We ran optB86b-vdW on Ti2VSi2 (P4/mbm) (uniaxial strain ε = -1% along [110]) and found that its DOS within ~0.2 eV of E_F is 0.548 states/eV per atom.
When PdAg (Fd-3m) is calculated with PBEsol (remark: doubtful), the DOS within ~0.2 eV of E_F is 0.507 states/eV per atom.
We ran r²SCAN on CdSn3TeSSe2 (Amm2) (at the lattice parameters of CdZn3TeSSe2) and found that its DOS within ~0.2 eV of E_F is 0.309 states/eV per atom.
We ran r²SCAN on Hf5Cu (P4/mmm) and found that its DOS within ~0.2 eV of E_F is 1.011 states/eV per atom.